compound, case, functional, remark, vibrational frequency in the harmonic approximation [cm-1], "harmonic freq. (deuterated, H → D) [cm-1]"
(0001)-oriented β-Si3N4 with 6.0 NH2 and 6.0 NH surface species per nm², "band of the skeletal bend at C bonded to Mo and O (mixed with the skeletal bend at Mo bonded to five C and N; the lower in wavenumber of 2 such; one mode per cell) at the reacting site after the step Mo(CO)6 → Mo(CO)5* + CO, computational cell 1.5 nm² in area", r2SCAN+rVV10, such values missed their lab check in r2SCAN+rVV10; the product may have lower forms, 489, 489